DFT results

1. monoclinic SnH₂F₂ in P2₁, sheet, 2-layer: HSEsol calculated smallest direct gap 5.275 eV